Task: estimate the DFT (r2SCAN) result for niobium germanide (Nb3Ge2) [P4/mbm].
Answer: interband part of Im ε(ω) at a photon energy of 3 eV 16 and interband part of Im ε(ω) at a photon energy of 5 eV 12

Task: estimate the DFT (r2SCAN) result for the Ba-Sr-In compound BaSr2In4 [Immm].
Answer: interband part of Im ε(ω) at a photon energy of 3 eV 7.3 and interband part of Im ε(ω) at a photon energy of 5 eV 4.7

Q: What does DFT (r2SCAN) give for the W-Ga-Al compound W2Ga3Al4 [C2/m]?
A: The interband part of Im ε(ω) at a photon energy of 3 eV is 24 and the interband part of Im ε(ω) at a photon energy of 5 eV is 19.

Q: What does DFT (r2SCAN) give for Ta3Ru4Zn [Pmmm]?
A: The interband part of Im ε(ω) at a photon energy of 0.5 eV is 42, the interband part of Im ε(ω) at a photon energy of 0.75 eV is 28, the interband part of Im ε(ω) at a photon energy of 1 eV is 24, the interband part of Im ε(ω) at a photon energy of 1.25 eV is 22, the interband part of Im ε(ω) at a photon energy of 1.5 eV is 22 and the interband part of Im ε(ω) at a photon energy of 2 eV is 27.

Task: estimate the DFT (r2SCAN) result for the Y-Ni-In compound YNiIn [P-62m].
Answer: interband part of Im ε(ω) at a photon energy of 3 eV 15 and interband part of Im ε(ω) at a photon energy of 5 eV 5.7

Task: estimate the DFT (r2SCAN) result for Ca4Ga3Al [Pmm2].
Answer: interband part of Im ε(ω) at a photon energy of 0.5 eV 11, interband part of Im ε(ω) at a photon energy of 0.75 eV 13, interband part of Im ε(ω) at a photon energy of 1 eV 16, interband part of Im ε(ω) at a photon energy of 1.25 eV 22, interband part of Im ε(ω) at a photon energy of 1.5 eV 25 and interband part of Im ε(ω) at a photon energy of 2 eV 14

Task: estimate the DFT (r2SCAN) result for the Sr-Pd-Zn-In compound Sr2Pd4ZnIn3 [P-4m2].
Answer: interband part of Im ε(ω) at a photon energy of 0.5 eV 72, interband part of Im ε(ω) at a photon energy of 0.75 eV 37, interband part of Im ε(ω) at a photon energy of 1 eV 38, interband part of Im ε(ω) at a photon energy of 1.25 eV 26, interband part of Im ε(ω) at a photon energy of 1.5 eV 17 and interband part of Im ε(ω) at a photon energy of 2 eV 9.8

Task: estimate the r²SCAN+rVV10 result for strontium lanthanum telluride (Sr2LaTe3) [P-3m1].
Answer: interband part of Im ε(ω) at a photon energy of 0.5 eV 0.26, interband part of Im ε(ω) at a photon energy of 0.75 eV 11, interband part of Im ε(ω) at a photon energy of 1 eV 5.2, interband part of Im ε(ω) at a photon energy of 1.25 eV 1.8, interband part of Im ε(ω) at a photon energy of 1.5 eV 2.8 and interband part of Im ε(ω) at a photon energy of 2 eV 1.1

Task: estimate the DFT (r2SCAN) result for the Mg-Fe-Co compound Mg2FeCo3 [R-3m].
Answer: interband part of Im ε(ω) at a photon energy of 0.5 eV 85, interband part of Im ε(ω) at a photon energy of 0.75 eV 49, interband part of Im ε(ω) at a photon energy of 1 eV 30, interband part of Im ε(ω) at a photon energy of 1.25 eV 26, interband part of Im ε(ω) at a photon energy of 1.5 eV 19 and interband part of Im ε(ω) at a photon energy of 2 eV 18

Q: What does DFT (r2SCAN) give for the Pd-Ag-Au compound Pd4Ag2Au3 [C2/m]?
A: The interband part of Im ε(ω) at a photon energy of 3 eV is 10 and the interband part of Im ε(ω) at a photon energy of 5 eV is 4.9.

Task: estimate the DFT (r2SCAN) result for the Mg-Ir-In compound Mg8IrIn2 [Immm].
Answer: interband part of Im ε(ω) at a photon energy of 3 eV 13 and interband part of Im ε(ω) at a photon energy of 5 eV 3.0

Q: What does DFT (r2SCAN) give for hafnium copper silicide (HfCuSi) [I4/mmm]?
A: The interband part of Im ε(ω) at a photon energy of 0.5 eV is 33, the interband part of Im ε(ω) at a photon energy of 0.75 eV is 22, the interband part of Im ε(ω) at a photon energy of 1 eV is 16, the interband part of Im ε(ω) at a photon energy of 1.25 eV is 13, the interband part of Im ε(ω) at a photon energy of 1.5 eV is 12 and the interband part of Im ε(ω) at a photon energy of 2 eV is 18.

Task: estimate the DFT (r2SCAN) result for strontium aluminum titanium oxide (Sr3AlTi2O9) [P-3m1].
Answer: interband part of Im ε(ω) at a photon energy of 3 eV 0.04 and interband part of Im ε(ω) at a photon energy of 5 eV 5.0

Q: What does DFT (r2SCAN) give for the Sc-Pt-Zn compound Sc3Pt2Zn9 [Immm]?
A: The interband part of Im ε(ω) at a photon energy of 3 eV is 9.4 and the interband part of Im ε(ω) at a photon energy of 5 eV is 9.4.

Q: What does DFT (r2SCAN) give for MgV2Ir3 [P4/mmm]?
A: The interband part of Im ε(ω) at a photon energy of 0.5 eV is 66, the interband part of Im ε(ω) at a photon energy of 0.75 eV is 48, the interband part of Im ε(ω) at a photon energy of 1 eV is 36, the interband part of Im ε(ω) at a photon energy of 1.25 eV is 36, the interband part of Im ε(ω) at a photon energy of 1.5 eV is 36 and the interband part of Im ε(ω) at a photon energy of 2 eV is 29.

Q: What does DFT (r2SCAN) give for NiZn5 [Amm2]?
A: The interband part of Im ε(ω) at a photon energy of 0.5 eV is 68, the interband part of Im ε(ω) at a photon energy of 0.75 eV is 40, the interband part of Im ε(ω) at a photon energy of 1 eV is 24, the interband part of Im ε(ω) at a photon energy of 1.25 eV is 14, the interband part of Im ε(ω) at a photon energy of 1.5 eV is 13 and the interband part of Im ε(ω) at a photon energy of 2 eV is 24.

Q: What does DFT (r2SCAN) give for iron gallium germanide (Fe6GaGe) [P4/mmm]?
A: The interband part of Im ε(ω) at a photon energy of 0.5 eV is 43, the interband part of Im ε(ω) at a photon energy of 0.75 eV is 26, the interband part of Im ε(ω) at a photon energy of 1 eV is 23, the interband part of Im ε(ω) at a photon energy of 1.25 eV is 19, the interband part of Im ε(ω) at a photon energy of 1.5 eV is 16 and the interband part of Im ε(ω) at a photon energy of 2 eV is 17.

Task: estimate the DFT (r2SCAN) result for the Ca-Ni-Cu-Ga compound CaNiCuGa [R3m].
Answer: interband part of Im ε(ω) at a photon energy of 3 eV 6.6 and interband part of Im ε(ω) at a photon energy of 5 eV 5.0

Task: estimate the DFT (r2SCAN) result for the Ta-Ni-Al compound TaNi6Al [P4/mmm].
Answer: interband part of Im ε(ω) at a photon energy of 3 eV 18 and interband part of Im ε(ω) at a photon energy of 5 eV 8.3

Task: estimate the DFT (r2SCAN) result for hafnium rhodium germanide (HfRhGe) [P-62m].
Answer: interband part of Im ε(ω) at a photon energy of 3 eV 18 and interband part of Im ε(ω) at a photon energy of 5 eV 10

Task: estimate the DFT (r2SCAN) result for the Mg-Rh-Ga compound Mg2RhGa8 [P4/mmm].
Answer: interband part of Im ε(ω) at a photon energy of 0.5 eV 149, interband part of Im ε(ω) at a photon energy of 0.75 eV 97, interband part of Im ε(ω) at a photon energy of 1 eV 61, interband part of Im ε(ω) at a photon energy of 1.25 eV 46, interband part of Im ε(ω) at a photon energy of 1.5 eV 49 and interband part of Im ε(ω) at a photon energy of 2 eV 32

Task: estimate the DFT (r2SCAN) result for HfNb3Ga2C2 [P3m1].
Answer: interband part of Im ε(ω) at a photon energy of 0.5 eV 58, interband part of Im ε(ω) at a photon energy of 0.75 eV 33, interband part of Im ε(ω) at a photon energy of 1 eV 27, interband part of Im ε(ω) at a photon energy of 1.25 eV 26, interband part of Im ε(ω) at a photon energy of 1.5 eV 21 and interband part of Im ε(ω) at a photon energy of 2 eV 18

Q: What does DFT (r2SCAN) give for the Sr-Ca-Au compound Sr3CaAu4 [Im-3m]?
A: The interband part of Im ε(ω) at a photon energy of 3 eV is 8.4 and the interband part of Im ε(ω) at a photon energy of 5 eV is 5.2.

Q: What does DFT (r2SCAN) give for calcium rhodium palladium arsenide (Ca2Rh4PdAs3) [P-4m2]?
A: The interband part of Im ε(ω) at a photon energy of 0.5 eV is 46, the interband part of Im ε(ω) at a photon energy of 0.75 eV is 37, the interband part of Im ε(ω) at a photon energy of 1 eV is 34, the interband part of Im ε(ω) at a photon energy of 1.25 eV is 27, the interband part of Im ε(ω) at a photon energy of 1.5 eV is 27 and the interband part of Im ε(ω) at a photon energy of 2 eV is 15.

Q: What does DFT (r2SCAN) give for the Ti-Mn-Ru compound Ti3MnRu2 [P4/mmm]?
A: The interband part of Im ε(ω) at a photon energy of 3 eV is 26 and the interband part of Im ε(ω) at a photon energy of 5 eV is 14.

Q: What does DFT (r2SCAN) give for lanthanum lead antimonide (La5Pb3Sb) [P63/mcm]?
A: The interband part of Im ε(ω) at a photon energy of 0.5 eV is 31, the interband part of Im ε(ω) at a photon energy of 0.75 eV is 37, the interband part of Im ε(ω) at a photon energy of 1 eV is 24, the interband part of Im ε(ω) at a photon energy of 1.25 eV is 17, the interband part of Im ε(ω) at a photon energy of 1.5 eV is 17 and the interband part of Im ε(ω) at a photon energy of 2 eV is 18.

Task: estimate the DFT (r2SCAN) result for SrPd3As2 [C2/m].
Answer: interband part of Im ε(ω) at a photon energy of 0.5 eV 75, interband part of Im ε(ω) at a photon energy of 0.75 eV 50, interband part of Im ε(ω) at a photon energy of 1 eV 37, interband part of Im ε(ω) at a photon energy of 1.25 eV 26, interband part of Im ε(ω) at a photon energy of 1.5 eV 15 and interband part of Im ε(ω) at a photon energy of 2 eV 9.0

Task: estimate the DFT (r2SCAN) result for the Ta-Nb-Au compound Ta8Nb2Au [C2/m].
Answer: interband part of Im ε(ω) at a photon energy of 0.5 eV 131, interband part of Im ε(ω) at a photon energy of 0.75 eV 78, interband part of Im ε(ω) at a photon energy of 1 eV 53, interband part of Im ε(ω) at a photon energy of 1.25 eV 37, interband part of Im ε(ω) at a photon energy of 1.5 eV 27 and interband part of Im ε(ω) at a photon energy of 2 eV 19

Q: What does DFT (r2SCAN) give for the La-Cu-Al compound LaCuAl11 [C2/m]?
A: The interband part of Im ε(ω) at a photon energy of 0.5 eV is 191, the interband part of Im ε(ω) at a photon energy of 0.75 eV is 123, the interband part of Im ε(ω) at a photon energy of 1 eV is 91, the interband part of Im ε(ω) at a photon energy of 1.25 eV is 61, the interband part of Im ε(ω) at a photon energy of 1.5 eV is 43 and the interband part of Im ε(ω) at a photon energy of 2 eV is 27.

Q: What does DFT (r2SCAN) give for Sc6C2O [C2/m]?
A: The interband part of Im ε(ω) at a photon energy of 3 eV is 7.0 and the interband part of Im ε(ω) at a photon energy of 5 eV is 6.7.

Task: estimate the DFT (r2SCAN) result for hafnium zinc germanide (HfZnGe) [I4/mmm].
Answer: interband part of Im ε(ω) at a photon energy of 3 eV 18 and interband part of Im ε(ω) at a photon energy of 5 eV 14

Task: estimate the DFT (r2SCAN) result for the Hf-Ti-Pt compound Hf2TiPt9 [P4/mmm].
Answer: interband part of Im ε(ω) at a photon energy of 0.5 eV 18, interband part of Im ε(ω) at a photon energy of 0.75 eV 12, interband part of Im ε(ω) at a photon energy of 1 eV 19, interband part of Im ε(ω) at a photon energy of 1.25 eV 26, interband part of Im ε(ω) at a photon energy of 1.5 eV 27 and interband part of Im ε(ω) at a photon energy of 2 eV 38